Calculated properties

## monoclinic hafnium dioxide, Fe interstitial ($\mathrm{Fe_{i}}$)
r2SCAN with HSE06 band edges results
remark: a lower state may be missing; less sure for a partly filled d or f shell; the host's gap may be too narrow
trap level E$_{t}$ − E$_{v}$ (0/−1): 4.66 eV
trap depth E$_{c}$ − E$_{t}$ (0/−1): 1.02 eV